DFT results

According to r2SCAN meta-GGA, an O atom (bonded to 2 In and 1 Ga; to 3 In and 1 Ga without the defect; 3.71 Å from the defect) at interstitial H (charge -1; as a hydroxyl; nearest metals In at 2.5 Å, In at 2.5 Å, In at 2.6 Å, Zn at 2.9 Å and Ga at 3.1 Å) in InGaZnO₄ in the amorphous state (remark: such values missed their lab check; a learned potential made the glass; metals trap two of the electrons, and in HSE06 such forms are almost never as stable as charge +1; includes a lasting rearrangement of the glass) has an oxygen-17 quadrupolar coupling C_Q of 4.94 MHz and a η (EFG) of 0.76.